Q: What does HISS give for a non-defective Zr–O bond near the monoclinic ZrO₂(001)/amorphous SiO₂ interface (0.3 Å into the monoclinic ZrO2 from interface 1, total charge 0, reaction: Zr-O + H2 → Zr-H + H-O) (remark: one path at one site in one model; not checked against measurements)?
A: The forward reaction barrier is 1.73 eV, the Ea,rev is 0.65 eV and the energy of reaction (final minus initial state) is 1.08 eV.

Q: What does rev-vdW-DF2 give for the reaction Mo(N(CH3)2)4(g) + 4 BH3(g) → Mo(s) + 4 BH2N(CH3)2(g) + 2 H2(g) (remark: this method missed its lab check, putting depositions too far uphill)?
A: The ΔEel for the reaction is -8.36 eV, the reaction free energy at 200 °C with each gas at 1 bar is -8.56 eV, the reaction free energy at 300 °C with each gas at 1 bar is -8.63 eV and the reaction free energy at 400 °C with each gas at 1 bar is -8.71 eV.

Task: estimate the DFT (r2SCAN) result for the 13 O atoms (those within 4 Å of the defect) at an O vacancy (charge +2; the missing O was bonded to 1 In and 2 Ga; nearest metals In at 2.0 Å, Ga at 2.3 Å, Ga at 2.5 Å, Ga at 3.5 Å and Ga at 3.7 Å) in amorphous oxide with a metal composition of In:Ga:Zn = 2:3:1 (remark: not checked against measurements; a learned potential made the glass; includes a lasting rearrangement of the glass; without the cell's charged background, about 0.2 eV higher per unit of positive charge).
Answer: mean initial-state chemical shift in O 1s binding energy with respect to the same sites in the defect-free host -0.01 eV

Task: estimate the RPBE//rev-vdW-DF2 result for *PF₂O → *PFO + *F over Pt(111) (remark: not checked against measurements).
Answer: reaction energy for separately adsorbed reactants and products 1.10 eV

Q: What does LAK on r²SCAN geometries give for a Zn atom (bonded to 4 O and 1 H; to 5 O without the defect; 1.72 Å from the defect) at an O vacancy holding two H (charge 0; as two H on metals; the missing O was bonded to 2 In, 1 Ga and 1 Zn; nearest metals Zn at 2.1 Å, Ga at 2.1 Å, In at 2.2 Å, In at 2.3 Å and In at 3.4 Å) in amorphous oxide with a metal composition of In:Ga:Zn = 5:1:3 (remark: such values missed their lab check; a learned potential made the glass)?
A: The ⁶⁷Zn C_Q is 15.5 MHz.

Task: estimate the r²SCAN+rVV10 result for an N atom (bonded to 2 C and W, and to Si of the surface; one of 2 alike) of intact adsorbed W(NtBu)2(NMe2)2 on bare (0001)-oriented β-Si₃N₄ surface (surface coverage 0.67 nm⁻²) (remark: the surface is metastable, as it has a lower form; partly dissociated, with a bond stretched by over 18%).
Answer: interatomic distance between bonded N and C atoms 1.48 Å, interatomic distance between bonded N and W atoms 2.41 Å, adsorbate–substrate bond distance d(N–Si) 1.79 Å and height relative to the topmost heavy atom of the surface before adsorption 1.3 Å

Q: What does harmonic transition-state theory on rev-vdW-DF2 give for the surface reaction MoOCl₄* + SiI₃* → MoOCl₃* + SiClI₃* on an Si-terminated (101̄1) slab of hexagonal MoSi₂ (remark: this method missed its lab check on barriers; the surface itself rearranges; the path may rise further; only an estimate, as no saddle converged; further bonds break past the saddle)?
A: The log₁₀(k_−1/s⁻¹), reverse step, per site with θ = 1 for each reacting adsorbate, T = 300 °C is 0.7.

Q: What does harmonic transition-state theory on rev-vdW-DF2 give for the reaction (CH3)3CNH2* → CH3C(CH2)(CH3)NH2* + H* on Ru(0001) precovered with 1.9 (Cp) per nm² (1.59 nm² cell) (remark: this method missed its lab check on clean surfaces' barriers; may be too fast, as any rise to the separated fragments isn't counted)?
A: The log10(k1/s⁻¹), forward step, T = 200 °C is 6.6, the log10(k1/s⁻¹), forward step, T = 300 °C is 7.6 and the log10(k1/s⁻¹), forward step, T = 400 °C is 8.3.

Q: What does hybrid DFT (HSE06) give for Si on Hf's site next to Ti on Hf's site in monoclinic HfO2 in P21/c (charge +1, spin 1/2, about C1 symmetry, nucleus: Hf with 7 O at 2.05 to 2.23 Å, 3.71 Å from the atom with the most spin) (remark: a lower, rearranged state exists; the isotropic part lacks core polarization)?
A: The ¹⁷⁷Hf HFC principal value Aii (lowest in magnitude) is -7.77 MHz, the hafnium-177 hyperfine interaction tensor eigenvalue with the middle absolute value is -8.35 MHz and the largest-magnitude principal value of the ¹⁷⁷Hf hyperfine tensor is -8.74 MHz.

Task: estimate the HSE06 on r²SCAN geometries result for an O atom (bonded to 3 In and 1 Ga; 3.74 Å from the defect) at an O vacancy holding two H (charge 0; as two H on metals; the missing O was bonded to 2 Ga and 1 Zn; nearest metals Zn at 1.7 Å, Ga at 1.9 Å, Ga at 2.1 Å, Ga at 3.1 Å and Zn at 3.3 Å) in amorphous oxide with a metal composition of In:Ga:Zn = 1:2:1 (remark: such values missed their lab check; a learned potential made the glass).
Answer: ¹⁷O QCC (C_Q) 1.71 MHz

Task: estimate the DFT (r2SCAN) result for an As vacancy near the pseudomorphic Al₀.₂₅Ga₀.₇₅As/GaAs(001) interface (GaAs side of interface 1, depth 9.2 Å, 4 Ga first neighbours) (remark: one site in one model; a metastable level in HSE06; the same calculation in HSE06 missed its lab check).
Answer: E(+1/0) − EV, with EV of GaAs 0.48 eV and E(0/-1) − EV, with EV of GaAs 0.42 eV

Task: estimate the ωB97M-V without VV10//ωB97X-D3(BJ) result for gaseous LaCl2(OSiMe3) (name: dichloro(trimethylsiloxo)lanthanum) (remark: not checked against measurements).
Answer: electronic contribution to the mean static polarizability 20.4 Å^3

Q: What does HSE06-D3(BJ)//r²SCAN+rVV10 with a CCSD(T) cluster correction give for the reaction F* + H* → HF(g) (recombinative desorption) at two bonded surface atoms (Ge-F and Sn-H) on otherwise H-saturated Ge(110) (1.36 nm² slab cell) (remark: not checked against measurements)?
A: The ΔE to the non-interacting products (reaction energy) is 1.24 eV, the ΔE(ads. products), pre-desorption reaction energy is 0.97 eV and the desorption energy E_des (gaseous product) is 0.27 eV.

Q: What does r²SCAN+rVV10 give for one Kr atom in a-Sc₂O₃ (at one cell's bottleneck, in a ring of 5 Sc and 5 O atoms, centred 1.16 Å from the nearest atom of the undisturbed glass, closest contact Kr to O 2.52 Å, at the transition state) (remark: a learned potential made the glass; bonds of the glass change; a lower path may be missing)?
A: The krypton partial charge from Bader analysis is -0.02 e, the maximum displacement d_max of any glass atom is 1.59 Å, the distortion energy of the glass matrix is 3.17 eV and the residual E_strain (gas removed) is 0.08 eV.

Q: What does hybrid DFT (HSE06) give for W on Ga's site in zinc-blende GaAs in F-43m (charge 0, spin 1/2, about D2d symmetry, nucleus: Ga with 4 As at 2.45 to 2.47 Å, 4.02 Å from the atom with the most spin, mean of 4 alike) (remark: the ground state is unsure; the isotropic part lacks core polarization)?
A: The ⁶⁹Ga A-tensor eigenvalue of least magnitude is 126 MHz, the middle principal value of A(⁶⁹Ga) by magnitude is 126 MHz and the largest-magnitude principal value of the ⁶⁹Ga hyperfine tensor is 145 MHz.

Task: estimate the r²SCAN with half a core hole result for an O atom (neighbours Ga at 1.91 Å (which has 4 O), In at 2.12 Å (5 O), In at 2.21 Å (5 O), In at 2.31 Å (6 O); 2.32 Å from the defect) at an O vacancy (charge 0; the missing O was bonded to 4 In; nearest metals In at 1.7 Å, In at 1.9 Å, In at 2.3 Å, In at 2.4 Å and Ga at 3.5 Å) in amorphous In-Ga oxide (In:Ga = 2:1) (1 eV broadening, energy scale calibrated to ZnO's measured peak) (remark: not checked against measurements; a learned potential made the glass; it may ionize in a larger cell).
Answer: absolute height of the 1st of 3 peaks in the oxygen K-edge absorption spectrum 0.98 Mb, oxygen K-edge photoabsorption cross section at peak 2 of 3 0.96 Mb and oxygen K-edge X-ray absorption cross section at peak 3 of 3 0.48 Mb

Q: What does LAK on r²SCAN geometries give for an H atom (of a hydroxyl; nearest O at 1.028 and 1.52 Å; its O has Zn at 1.95 Å (which has 4 O), Zn at 1.97 Å (4 O), Zn at 2.03 Å (4 O)) at interstitial H (charge +1; as a hydroxyl; nearest metals Zn at 2.3 Å, Zn at 2.4 Å, Zn at 2.6 Å, Zn at 2.6 Å and Zn at 2.6 Å) in a-In-Zn-O (cation ratio In:Zn = 1:2) (remark: such values missed their lab check, which had only other elements; a learned potential made the glass)?
A: The ²H quadrupolar coupling constant (C_Q) is 0.131 MHz and the EFG asymmetry parameter η is 0.08.

Task: estimate the DFT (r2SCAN) result for Fe diffusion by exchange with a vacancy in Zr (zirconium) in P6₃/mmc (Zr-site substitutional–vacancy pair, vacancy also on the Zr site) (remark: this method missed its lab check on differences between solutes).
Answer: Ea for diffusion, equilibrium cv 3.12 eV and activation energy of diffusion at a fixed vacancy concentration 0.83 eV

Q: What does ωB97M-V//ωB97X-D3(BJ) give for the gas-phase dissociation SiF3(hmds)⁻ → SiF3 + hmds⁻ (hmds: bis(trimethylsilyl)amido) (remark: not checked against measurements; the ion is at best metastable; a dipole-bound anion wouldn't show in this basis)?
A: The reaction energy for dissociation at 0 K is 2.04 eV.

Task: estimate the transition-state theory on HSE06//r²SCAN+rVV10 with r²SCAN+rVV10's prefactor result for a single F adatom on monolayer 1T-ZrS2 (remark: the same calculation in r2SCAN+rVV10 missed its lab check on barriers; the program warned about an electronic state; may depend on the cell and k-mesh).
Answer: Γ_hop per path in the easiest direction at 25 °C 0.51 s⁻¹, Γ_hop per path in the easiest direction at 100 °C 200 s⁻¹, Γ_hop per path in the easiest direction at 250 °C 190000 s⁻¹ and Γ_hop per path in the easiest direction at 400 °C 8.1e+06 s⁻¹

Task: estimate the ωB97X-D3(BJ) result for gaseous VCl3(OtBu) (name: (tert-butoxo)trichlorovanadium).
Answer: ZPE 3.570 eV

Q: What does rev-vdW-DF2//r²SCAN+rVV10 give for GaMe3 adsorbed on bare monoclinic ZrO2(001) (adsorbed as the whole molecule, 0.93 per square nanometre) (remark: not checked against measurements; the surface is metastable, as it has a lower form)?
A: The energy of adsorption, negative when adsorption is favorable is -1.21 eV.

Q: What does HSE06 on r²SCAN geometries give for interstitial F at the Al core of the 30° Shockley partial in AlP in F-43m (Burgers vector 1/6⟨112⟩, line along ⟨110⟩, glide plane (111), core structure: glide set, with its core atoms paired along the line, one defect per 15.5 Å of line) (remark: the same calculation in r2SCAN missed its lab check in Si; includes the potential of a charged line, which depends on the cell)?
A: The segregation energy to the dislocation for charge state -1, sign chosen so that positive means attraction is 0.19 eV.

Q: What does DD-PBE0 on HSE06 geometries give for a complex of In-site Zr and an In-site vacancy in c-diindium trioxide (charge -1, spin 1/2, on the In site with 6 O at a mean 2.18 Å and the In site with 6 O at a mean 2.19 Å, about C1 symmetry, nucleus: In with 6 O at 2.12 to 2.22 Å, 2.16 Å from the atom with the most spin) (remark: this charge is never the stable one)?
A: The CQ(¹¹⁵In) is -104 MHz and the N↑ − N↓ in the atom's Voronoi cell is -0.006 electrons.

Task: estimate the transition-state theory on HSE06-D3(BJ)//r²SCAN+rVV10 result for the etch step (*O)SiF3 + HF(g) + NH3(g) → *OH + NH3(g) + SiF4(g) (HF breaking the last Si-O back bond, with NH3 as the proton's relay) on α-cristobalite SiO₂(101) at a single-silanol coverage of 4.9 groups/nm² (periodic slab with a lateral area of 1.63 nm²) (remark: r2SCAN+rVV10 missed its lab check on barriers; a barrierless path may exist; a higher saddle may lie on the way; a lower path may exist; a proton is already shared or passed in the adsorbed state; the products lie above the transition state; the saddle covers only a later part of the step).
Answer: log10 of the forward rate constant (s⁻¹) at 25 °C, starting from the adsorbed reactant 2.2, log10 of the forward rate constant (s⁻¹) at 250 °C, starting from the adsorbed reactant 7.2 and log10 of the forward rate constant (s⁻¹) at 600 °C, starting from the adsorbed reactant 9.9

Task: estimate the transition-state theory on rev-vdW-DF2//r²SCAN+rVV10 result for the reaction Si-H* + ZrI4 → Si-ZrI3* + HI (ligand exchange on a hydrogen-ended surface) on 2×1-reconstructed Si(100) surface with each dimer atom capped by a single hydrogen atom (periodic cell with a 1.18 nm² cross section) (remark: not checked against measurements).
Answer: log_10 k(300 °C) for barrier crossing by the adsorbed reactant (k in s⁻¹) -0.2 and log_10 k(400 °C) for barrier crossing by the adsorbed reactant (k in s⁻¹) 1.7

Task: estimate the ωB97X-D3(BJ) result for the gas-phase abstraction Ti(CH3)2Cp2 + NH2 → Ti(CH2)(CH3)Cp2 + NH3.
Answer: molar reaction entropy ΔrS at T = 298 K and p = 1 bar 5.8 J/(mol K) and zero-point energy correction to the reaction enthalpy 6.0 kJ/mol

Task: estimate the ωB97X-D3(BJ) result for the transition state of the gas-phase ligand exchange Rh(EtCp)(cod) + AlCl3 → Rh(cod)Cl + Al(EtCp)Cl2 (singlet path, step 1 of 2; cod: 1,5-cyclooctadiene).
Answer: magnitude of the imaginary vibrational frequency 64 1/cm and Hirshfeld group charge Q of the atoms originating from the first reactant 0.37 e

Task: estimate the DD-PBE0 on HSE06 geometries result for Sn-site Ni in tetragonal rutile tin(IV) oxide (charge -1, spin 3/2, about D2h symmetry, nucleus: Ni with 6 O at 2.00 to 2.03 Å, part of the defect and with the most spin) (remark: the ground state is unsure).
Answer: N↑ − N↓ in the atom's Voronoi cell 2.203 electrons

Task: estimate the binary-encounter-Bethe (BEB) theory on G0W0 levels//ωB97X-D3(BJ) result for gaseous SiH(NH2)2 (name: diamidohydridosilicon) (remark: this method missed its lab check).
Answer: peak value of the total electron ionisation cross-section Q_ion 9.69 Å²

Q: What does PBE0-D3(BJ)/SMD//B3LYP-D4 give for the aqueous oxidation of the Cd-Te bond of Cd(OH)(H2O)2-TeH (a cluster model of CdTe) by H2O2 (3 further explicit waters, etchant at 1 mol/L, multistep oxidation) (remark: this method missed its lab check; the change with temperature is unreliable; B3LYP-D4 and ωB97M-V disagree, so the saddle may be misplaced; the metal has fewer neighbors than in many solids, so may react far more easily than its film; the metal may hold too few waters; ωB97M-V's barriers on metals are below measured ones)?
A: The common logarithm of the transition-state theory (TST) rate per bond per second in 1 molar etchant at 80 °C is 0.7.

Q: What does r²SCAN+rVV10//rev-vdW-DF2 give for the reaction Co(Me-amd)2* → Co(CH3NC(CH2)NCH3)(Me-amd)* + H* on Si-terminated CoSi2(111) precovered with 8.1 H per nm² (1.49 nm² cell, Me-amd: N,N'-dimethylacetamidinate) (remark: the same calculation in rev-vdW-DF2 missed its lab check on clean surfaces' barriers; the layer has a lower arrangement that the search missed; the clean surface was searched harder than the layer; may be bound too weakly, as this method favours another spin)?
A: The transition-state destabilization relative to the clean surface, both energies referenced to the gas (positive = less stable) is 0.98 eV.